Simulation summary

Formula & Case & Method & Remark & Result \\
\hline
oxidative attack of aqueous HO$_2$⁻ on the Ge–Si bond of the Ge(SiH$_3$)$_2$F–SiH$_3$ cluster model of SiGe & 3 further explicit waters, etchant at 1 mol/L, multistep oxidation & ωB97M-V/C-PCM//B3LYP-D4 & this method missed its lab check; no saddle was found, so a constrained structure stands in for it & ΔG$_{TS1}$ relative to the sum of the isolated reactants (Si–O bond making, T = 25 °C) 15.9 kJ mol⁻¹ \\
the aqueous cleavage of the Si-C bond of Si(OH)3-CH(SiH3)2 (a cluster model of SiC or SiCO) by water & 3 further explicit waters, in pure water, associative path & PBE0-D3(BJ)/SMD//B3LYP-D4 & this method missed its lab check; in ωB97M-V/SMD it lies below a neighboring minimum, so is no barrier from that side & Gibbs energy change at 25 °C on going from the separated reactants to transition state 1 (Si-O formation accompanied by 2 H transfers) 92.5 kJ mol⁻¹ \\
F⁻-induced Ge–Sn bond scission in the GeSn model cluster GeF$_3$-SnH$_3$ in water & 3 further explicit waters, etchant at 1 mol/L, associative path & r2SCAN-D4/SMD//B3LYP-D4 & this method missed its lab check; no saddle was found, so a constrained structure stands in for it; in ωB97M-V/SMD it lies below a neighboring minimum, so is no barrier from that side & ΔG$_{TS1}$ relative to the sum of the isolated reactants (Ge–F bond making, T = 25 °C) 28.9 kJ mol⁻¹ \\
F⁻-induced Si–H bond scission in the SiGe model cluster SiH(GeH$_3$)F–H in water & 3 further explicit waters, etchant at 1 mol/L, associative path & r2SCAN-D4/SMD//B3LYP-D4 & this method missed its lab check; no saddle was found, so a constrained structure stands in for it; in ωB97M-V/SMD it lies below a neighboring minimum, so is no barrier from that side & ΔG$_{TS1}$ relative to the sum of the isolated reactants (Si–F bond making, T = 25 °C) 29.5 kJ mol⁻¹ \\